1. hydroxyl-terminated α-Al2O3(0001) (15.3 μ-OH/nm²), band of the O-H stretch of hydrogen-bonded OH bonded to two Al (2 modes per cell) at the reacting site before the step O-H* + HfI4 → O-HfI3* + HI, cell area 1.4 nm²: r2SCAN+rVV10 (remark: such values missed their lab check in r2SCAN+rVV10; rough for a hydrogen-bonded group) Morse-corrected vibrational frequency 3372 cm⁻¹
2. CH2CHCH adsorbed on the Si-terminated TaSi2(10-12) surface: rev-vdW-DF2 d_min(C–Si), adsorbate C to surface Si 1.84 angstrom, d_min(C–Ta), adsorbate C to surface Ta 2.35 angstrom, max. C-H bond length (adsorbate) 1.11 angstrom, maximum C-C bond length within the adsorbate 1.48 angstrom